## amorphous InGaZnO4, O atom (of a hydroxyl; neighbours Zn at 1.95 Å (which has 4 O), Zn at 2.17 Å (4 O), In at 2.27 Å (6 O); H at 0.972 Å; 0.97 Å from the defect) at interstitial H (charge -1; as a hydroxyl; nearest metals Zn at 2.3 Å, In at 2.4 Å, Zn at 2.4 Å, Zn at 2.5 Å and Zn at 2.8 Å)
HSE06 on r²SCAN geometries results
remark: such values missed their lab check; a learned potential made the glass; it may ionize in a larger cell; metals trap two of the electrons, and in HSE06 such forms are almost never as stable as charge +1; includes a lasting rearrangement of the glass
quadrupole coupling C_Q of ¹⁷O: -5.31 MHz
field-gradient asymmetry η: 0.37